First-principles data

Crystal, Symmetry, System, Theory, Specific surface energy [J/m^2]
Y4Ga2O, "I4/mmm, No. 139", (103) surface, r²SCAN+rVV10, 1.30
Zr3ON, "R-3, No. 148", (0001) surface, r2SCAN meta-GGA, 1.79